compound  symmetry  system  functional  remark  result
Co<sub>2</sub>Ni<sub>2</sub>SiGe  Pm  -  PBE  -  electronic DOS in a window of about ±0.4 eV centered on the Fermi energy 0.790 states/eV per atom; DOS spin polarization near E<sub>F</sub> -11.34 %; largest on-site spin moment 0.294 Bohr magnetons
kotulskite (PdTe)  P63/mmc  Au substituting for Pd, 1 in 16  LDA  doubtful: it includes the strain energy of another functional's geometry  substitution energy 0.83 eV
Mg2Sn2As3  R3m  (11-20) surface, 8.1 Å film  PBEsol  -  calculated energy band gap 0.56 eV
Al4As3Bi  P3m1  neutral As vacancy (site 1 of 3), 32-atom cell  HSE06  doubtful  total spin moment m<sub>s</sub> of the cell 0.498 Bohr magnetons; largest on-site spin moment 0.089 Bohr magnetons